{"compound": "VW", "space_group": "Cmmm", "system": "(101) surface", "method": "r²SCAN", "surface energy [J/m²]": 3.40}